First-principles data

According to optB88-vdW//rev-vdW-DF2, the reaction chain-C6* → 2 CCC* on Ni/Si-terminated NiSi(111) (chain-C6: a chain of bare carbon atoms) (remark: the same calculation in rev-vdW-DF2 missed its lab check; the surface itself rearranges; the barrier may be too low, as DFT didn't follow the whole path) has a transition-state energy relative to the adsorbed reactant of 1.51 eV.
At the rev-vdW-DF2 level, Ta(CH3O)* → Ta* + CH3O* on the Si-terminated (10-12) surface of TaSi2 (remark: this method missed its lab check; the saddle has no imaginary mode on a rigid slab; the barrier may be too low, as DFT didn't follow the whole path) shows a transition-state energy relative to the adsorbed reactant of 1.83 eV.
At the rev-vdW-DF2 level, the reaction SiCl3N(CH3)2* → SiCl2N(CH3)2* + Cl* on Si-terminated hexagonal MoSi2(10-11) (remark: this method missed its lab check; the saddle is mainly another motion than the bond's breaking) shows a transition-state energy relative to the adsorbed reactant of 0.67 eV and a TS energy vs. gas-phase reactant of 0.01 eV.
At the optB88-vdW//rev-vdW-DF2 level, the decomposition of surface-bound HCHO to surface-bound CH2 and oxygen adatom on Ru(10-15) (remark: the same calculation in rev-vdW-DF2 missed its lab check) shows a transition-state energy relative to the adsorbed reactant of 0.78 eV and a TS energy vs. gas-phase reactant of -1.01 eV.
According to RPBE//rev-vdW-DF2, the reaction OH* → H* + O* on Ir(111) has a transition-state energy relative to the adsorbed reactant of 0.97 eV.
At the rev-vdW-DF2 level, the reaction Al(CH3CH(CH2)CH3)* → Al* + CH3CH(CH2)CH3* on Al/Sc-terminated Al3Sc(111) precovered with 13.8 Al per nm² (lateral cell area: 1.16 nm²) (remark: this method missed its lab check on clean surfaces' barriers) shows a transition-state energy relative to the adsorbed reactant of 0.84 eV, a reverse barrier height, Eb,rev, from products at infinite separation on the surface of 0.44 eV and a difference in gas-referenced transition-state energy between the covered and clean surfaces (covered − clean) of -0.07 eV.
According to rev-vdW-DF2, *SiBr3CH3 → *SiBr2CH3 + *Br on C54-TiSi2(111) (Si-terminated) (remark: this method missed its lab check) has a transition-state energy relative to the adsorbed reactant of 0.49 eV and a TS energy vs. gas-phase reactant of 0.01 eV.
At the rev-vdW-DF2 level, the surface reaction CNH2* → CNH* + H* on the Ni-terminated δ-Ni2Si(100) surface (axes b < a < c) (remark: this method missed its lab check) shows a transition-state energy relative to the adsorbed reactant of 1.09 eV.
At the optB88-vdW//rev-vdW-DF2 level, the dissociation of adsorbed SiBr2N(CH3)2 into adsorbed N(CH3)2 and SiBr2 on the Si-terminated (112) surface of tetragonal WSi2 (remark: the same calculation in rev-vdW-DF2 missed its lab check) shows a transition-state energy relative to the adsorbed reactant of 0.18 eV.
According to rev-vdW-DF2, C2* → 2 C* on the W(110) surface (remark: this method missed its lab check) has a transition-state energy relative to the adsorbed reactant of 1.89 eV.
At the optB88-vdW//rev-vdW-DF2 level, the decomposition of surface-bound AlH(CH3)F to surface-bound AlHF and CH3 on aluminum-terminated Al3Ta(110) (remark: the same calculation in rev-vdW-DF2 missed its lab check) shows a transition-state energy relative to the adsorbed reactant of 0.90 eV and a TS energy vs. gas-phase reactant of -1.10 eV.
According to optB88-vdW//rev-vdW-DF2, splitting of chemisorbed COOH into adsorbed CO2 and a hydrogen adatom on Si-terminated NiSi2(111) (remark: the same calculation in rev-vdW-DF2 missed its lab check) has a transition-state energy relative to the adsorbed reactant of 0.87 eV.
At the rev-vdW-DF2 level, formation of cyclo[CCCHCHCCHCHCH]* and H* from cyclo[CCCH2CHCHCCHCH]* on the Rh(111) facet (remark: this method missed its lab check) shows a transition-state energy relative to the adsorbed reactant of 0.69 eV.
At the rev-vdW-DF2 level, the decomposition of surface-bound Al(CH3)2Cl to surface-bound Al(CH3)Cl and CH3 on aluminum-terminated RuAl(100) (remark: this method missed its lab check) shows a transition-state energy relative to the adsorbed reactant of 0.88 eV and a TS energy vs. gas-phase reactant of -0.90 eV.
According to optB88-vdW//rev-vdW-DF2, the reaction Mo((CH3)3CN)2(N(CH3)2)2* → Mo((CH3)3CN)2(N(CH3)2)* + N(CH3)2* on Mo(110) precovered with 1.7 N(CH3)2 per nm² (lateral cell area: 1.75 nm²) (remark: the same calculation in rev-vdW-DF2 missed its lab check on clean surfaces' barriers) has a transition-state energy relative to the adsorbed reactant of 0.32 eV, a TS energy vs. gas-phase reactant of -3.93 eV and a difference in gas-referenced transition-state energy between the covered and clean surfaces (covered − clean) of 0.08 eV.
At the optB88-vdW//rev-vdW-DF2 level, the H dissociation step SiH3OC(CH3)(CHC(CH3)(O))(ad) → SiH2OC(CH3)(CHC(CH3)(O))(ad) + H(ad) on the Si-terminated IrSi(011) slab (bulk cell with b < a < c) (remark: the same calculation in rev-vdW-DF2 missed its lab check; a lower, chelated state may have been missed; the saddle has no imaginary mode on a rigid slab; it probably has a faster way to split; the saddle is mainly another motion than the bond's breaking) shows a transition-state energy relative to the adsorbed reactant of 0.02 eV.